{"compound": "antipolar Pbca phase of HfO2 with 12.5% cation-site Ta and 6.25% anion-site N substitution", "system": "stress-free, Hf28Ta4O60N4 SQS supercell, one configuration", "method": "DFT (PBEsol)", "remark": "not checked against measurements", "relative energy with respect to the ferroelectric Pca2_1 phase [meV per formula unit]": -10.1}
{"compound": "an isolated pair of neutral K and Sn atoms", "system": "lowest electronic state found, head-on collision, by centre-of-mass energy", "method": "scalar-relativistic MP2", "remark": "not checked against measurements", "distance of closest approach at 1 eV [angstrom]": 2.310, "distance of closest approach at 3 eV [angstrom]": 2.112, "distance of closest approach at 10 eV [angstrom]": 1.769, "distance of closest approach at 30 eV [angstrom]": 1.454, "distance of closest approach at 100 eV [angstrom]": 1.123, "distance of closest approach at 300 eV [angstrom]": 0.842}
{"compound": "scandium monogermanide", "space_group": "Cmcm, orthorhombic", "system": "after r2SCAN structural relaxation, unit cell with c < a < b", "method": "HSE06 + Boltzmann transport with a constant mean free path", "remark": "not checked against measurements", "orbital magnetoresistance with the field perpendicular to the current (three-axis average, field × mean free path = 100 T nm) [%]": 0.58, "orbital magnetoresistance with the field perpendicular to the current (three-axis average, field × mean free path = 1000 T nm) [%]": 26, "ordinary (orbital) longitudinal magnetoresistance averaged over three axes at a field–mean-free-path product of 100 T nm [%]": 0.33, "ordinary (orbital) longitudinal magnetoresistance averaged over three axes at a field–mean-free-path product of 1000 T nm [%]": 14}
{"compound": "YMgCu4", "space_group": "F-43m", "system": "r2SCAN structure", "method": "LAK", "Sharvin conductance per unit area through the (001) plane [×10¹⁵ S/m²]": 0.524, "Sharvin conductance per unit area through the (110) plane [×10¹⁵ S/m²]": 0.580, "Sharvin conductance per unit area through the (111) plane [×10¹⁵ S/m²]": 0.579}
{"compound": "CH3 adlayer on the Sc/Si-terminated ScSi(010) surface (c < a < b)", "system": "slab area 1.16 × 10⁻¹⁴ cm² per cell", "method": "r2SCAN+rVV10//rev-vdW-DF2", "remark": "not checked against measurements; the surface itself rearranges; at best metastable in rev-vdW-DF2; the program warned about an electronic state", "coverage-averaged adsorption energy at 12.0/nm², per adsorbate, negative when stable [eV]": -1.30}
{"compound": "α-cristobalite SiO2(101) surface with 4.9 single silanol groups per nm²", "system": "Ta atom (in C2H5Cl3Ta; bonded to C and 3 Cl, and to 2 O of the surface) of the adsorbed product of the step O-TaCl4* + BEt3 → O-TaEtCl3* + BEt2Cl (earlier: TaCl5 binds at O-H and loses Cl as HCl), coverage 0.61 × 10¹⁴ cm⁻²", "method": "HSE06 ΔSCF on r2SCAN+rVV10 geometries", "remark": "not checked against measurements; the product may have lower forms; less sure for a transition metal in a compound", "XPS chemical shift of Ta 4f7/2 vs. Ta bonded to 5 Cl in TaCl5(g) [eV]": -1.13}
{"compound": "HCl adsorbed on Si(100)-(2×1), with one H on each dimer atom", "system": "coverage 0.85 per nm², intact", "method": "r2SCAN+rVV10", "Bader charge on the adsorbate (net, positive for electron loss) [e]": -0.03, "shift in the local vacuum level above the surface upon adsorption [eV]": 0.13}
{"compound": "SiH4 adsorbed on the clean anatase TiO2(001) surface", "system": "molecular adsorption, coverage 0.78 nm⁻²", "method": "r2SCAN+rVV10", "remark": "the real surface's reconstruction is left out; at best metastable, as a reacted form is lower in r2SCAN+rVV10", "adsorption-induced deformation energy of the surface [eV]": 1.19, "deformation energy of the adsorbate [eV]": 2.34, "ΔE_int of the deformed adsorbate and slab [eV]": -4.80, "dispersion component of the adsorption energy from the nonlocal correlation functional [eV]": -0.22, "ΔZPE of adsorption [eV]": 0.09, "ω_max of the adsorbate (harmonic) [cm⁻¹]": 2213}